DFT results

According to r2SCAN, As as a dilute alloying solute in V2Zr2C3 in C2/m has a heat of solution of As on C's site of 1.17 eV, a heat of solution of As on C's site at saturation of 3.20 eV and a change of volume by one atom of As on C's site of 12.2 Å³.
At the LDA level, As as a dilute alloying solute in Mo2Ti2C3 in C2/m shows a heat of solution of As on C's site of 2.33 eV, a heat of solution of As on C's site at saturation of 3.61 eV and a change of volume by one atom of As on C's site of 12.7 Å³.
At the r2SCAN level, a dilute As solute in TaNb2C3 in C2/m shows a heat of solution of As on C's site of 3.11 eV, a heat of solution of As on C's site at saturation of 3.55 eV and a change of volume by one atom of As on C's site of 13.5 Å³.
At the r2SCAN level, As as a dilute alloying solute in AlHf4C2 in Cmcm shows a heat of solution of As on C's site of -1.18 eV, a heat of solution of As on C's site at saturation of 1.37 eV and a change of volume by one atom of As on C's site of 15.4 Å³.